LC-ωPBE-D3(BJ)/SMD//B3LYP-D4 with no outer waters predicts that the aqueous conversion of [In(N2H5)(OH)(H2O)4]³⁺ (octahedral, singlet, ligand bound by 1 amine N, protonated at amine N) to [In(N2H4)(H2O)6]³⁺ (pentagonal bipyramidal, singlet, ligand bound by 1 amine N) (balanced by liquid water; ligand, in any protonation state: hydrazine) (remark: not checked against measurements) has a standard Gibbs energy difference (products − reactants) at 25 °C of 22.3 kJ mol⁻¹. LC-ωPBE-D3(BJ)/SMD//B3LYP-D4 with no outer waters gives the aqueous conversion of [In(C3H2O4)2(H2O)2]⁻ (octahedral, singlet, ligand bound by 4 carboxyl O) to [In(C3H2O4)2(H2O)3]⁻ (octahedral, singlet, ligand bound by 3 carboxyl O) (balanced by liquid water; ligand, in any protonation state: malonate) (remark: not checked against measurements; a structure keeps a stray imaginary mode) a standard Gibbs energy difference (products − reactants) at 25 °C of 27.5 kJ mol⁻¹. ωB97M-V/SMD//B3LYP-D4 with 12 explicit outer waters and a learned potential's vibrations predicts that the aqueous conversion of [Hf(SO4)(H2O)7]²⁺ (square antiprismatic, singlet, ligand bound by 1 sulfuryl O) to [Hf(SO4)(H2O)6]²⁺ (dodecahedral, singlet, ligand bound by 2 sulfuryl O) (balanced by liquid water; ligand, in any protonation state: sulfate) (remark: not checked against measurements; unsure by about 10 kJ/mol) has a standard Gibbs energy difference (products − reactants) at 25 °C of 3.0 kJ mol⁻¹. PBE0-D3(BJ)/SMD//B3LYP-D4 with no outer waters predicts that the aqueous conversion of [Bi(C6H5N3)(OH)(H2O)6]²⁺ (distorted dodecahedral, singlet, ligand bound by 1 ring N, protonated at ring N) to [Bi(C6H4N3)(H2O)7]²⁺ (dodecahedral, singlet, ligand bound by 1 ring N) (balanced by liquid water; ligand, in any protonation state: benzotriazole) (remark: not checked against measurements) has a standard Gibbs energy difference (products − reactants) at 25 °C of 2.7 kJ mol⁻¹. LC-ωPBE-D3(BJ)/SMD//B3LYP-D4 with no outer waters predicts that the aqueous conversion of [Ga(CH3N5)(OH)2(H2O)3]⁺ (octahedral, singlet, ligand bound by 1 ring N, protonated at ring N) to [Ga(CH2N5)(OH)(H2O)4]⁺ (octahedral, singlet, ligand bound by 1 ring N) (balanced by liquid water; ligand, in any protonation state: 5-aminotetrazolate) (remark: not checked against measurements) has a standard Gibbs energy difference (products − reactants) at 25 °C of 6.2 kJ mol⁻¹. ωB97M-V/SMD//B3LYP-D4 with no outer waters predicts that the aqueous conversion of [Zr(CHO2)(OH)3(H2O)2] (distorted octahedral, singlet, ligand bound by 1 carboxyl O) to [Zr(CHO2)(OH)3(H2O)] (octahedral, singlet, ligand bound by 2 carboxyl O) (balanced by liquid water; ligand, in any protonation state: formate) (remark: not checked against measurements) has a standard Gibbs energy difference (products − reactants) at 25 °C of 10.1 kJ mol⁻¹. ωB97M-V/SMD//B3LYP-D4 with no outer waters gives the aqueous conversion of [Nb(C6H6O7)(OH)3] (distorted octahedral, singlet, ligand bound by 1 alcohol O and 2 carboxyl O, protonated at carboxyl O ×2) to [NbO(C6H6O7)(OH)(H2O)2] (octahedral, singlet, ligand bound by 1 alcohol O and 1 carboxyl O, protonated at carboxyl O ×2) (balanced by liquid water; ligand, in any protonation state: citrate) (remark: not checked against measurements) a standard Gibbs energy difference (products − reactants) at 25 °C of 15.4 kJ mol⁻¹. r2SCAN-D4/SMD//B3LYP-D4 with no outer waters predicts that the aqueous conversion of [Cu(H3SiO4)(H2O)] (linear, singlet, ligand bound by 1 O, protonated at O ×3) to [Cu(H3SiO4)(H2O)2] (T-shaped, singlet, ligand bound by 1 OH, protonated at O ×2 and coordinated O) (balanced by liquid water; ligand, in any protonation state: silicate) (remark: not checked against measurements) has a standard Gibbs energy difference (products − reactants) at 25 °C of 31.2 kJ mol⁻¹. PBE0-D3(BJ)/SMD//B3LYP-D4 with no outer waters gives the aqueous conversion of [Sn(H3SiO4)(H2O)4]⁺ (roughly square pyramidal, singlet, ligand bound by 1 O, protonated at O ×3) to [Sn(H3SiO4)(H2O)2]⁺ (trigonal pyramidal, singlet, ligand bound by 1 O, protonated at O ×3) (balanced by liquid water; ligand, in any protonation state: silicate) (remark: not checked against measurements) a standard Gibbs energy difference (products − reactants) at 25 °C of -11.4 kJ mol⁻¹. ωB97M-V/SMD//B3LYP-D4 with no outer waters predicts that the aqueous conversion of [CuI(H2O)4]⁺ (square pyramidal, doublet) to [CuI(H2O)5]⁺ (octahedral, doublet) (balanced by liquid water) (remark: not checked against measurements) has a standard Gibbs energy difference (products − reactants) at 25 °C of 2.4 kJ mol⁻¹. PBE0-D3(BJ)/SMD//B3LYP-D4 with no outer waters predicts that the aqueous conversion of [Hf(C2H4NO2)(OH)4]⁻ (distorted octahedral, singlet, ligand bound by 1 amine N and 1 carboxyl O) to [Hf(C2H4NO2)(OH)4(H2O)]⁻ (pentagonal bipyramidal, singlet, ligand bound by 1 amine N and 1 carboxyl O) (balanced by liquid water; ligand, in any protonation state: glycinate) (remark: not checked against measurements) has a standard Gibbs energy difference (products − reactants) at 25 °C of 31.2 kJ mol⁻¹. PBE0-D3(BJ)/SMD//B3LYP-D4 with no outer waters predicts that the aqueous conversion of [Ni(NO3)(OH)(H2O)4] (octahedral, triplet, ligand bound by 1 O) to [Ni(NO3)(OH)(H2O)3] (octahedral, triplet, ligand bound by 2 O) (balanced by liquid water; ligand, in any protonation state: nitrate) (remark: not checked against measurements) has a standard Gibbs energy difference (products − reactants) at 25 °C of -5.0 kJ mol⁻¹. r2SCAN-D4/SMD//B3LYP-D4 with no outer waters predicts that the aqueous conversion of [MoF3(OH)(H2O)2] (distorted octahedral, triplet) to [MoF3(OH)(H2O)2] (octahedral, singlet) (remark: not checked against measurements) has a standard Gibbs energy difference (products − reactants) at 25 °C of 104.6 kJ mol⁻¹. ωB97M-V/SMD//B3LYP-D4 with no outer waters predicts that the aqueous conversion of [CeF4(OH)(H2O)]²⁻ (octahedral, doublet) to [CeF4(OH)]²⁻ (trigonal bipyramidal, doublet) (balanced with H2O(l)) (remark: not checked against measurements) has a standard Gibbs energy difference (products − reactants) at 25 °C of -2.3 kJ mol⁻¹. ωB97M-V/SMD//B3LYP-D4 with no outer waters predicts that the aqueous conversion of [Ce(H3SiO4)(H2O)7]³⁺ (square antiprismatic, singlet, ligand bound by 1 O, protonated at O ×3) to [Ce(H3SiO4)(H2O)8]³⁺ (tricapped trigonal prismatic, singlet, ligand bound by 1 O, protonated at O ×3) (balanced by liquid water; ligand, in any protonation state: silicate) (remark: not checked against measurements) has a standard Gibbs energy difference (products − reactants) at 25 °C of 6.5 kJ mol⁻¹. r2SCAN-D4/SMD//B3LYP-D4 with no outer waters gives the aqueous conversion of [Hg(NO3)(H2O)5]⁺ (octahedral, singlet, ligand bound by 1 O) to [Hg(NO3)(H2O)4]⁺ (octahedral, singlet, ligand bound by 2 O) (balanced by liquid water; ligand, in any protonation state: nitrate) (remark: not checked against measurements) a standard Gibbs energy difference (products − reactants) at 25 °C of -5.4 kJ mol⁻¹.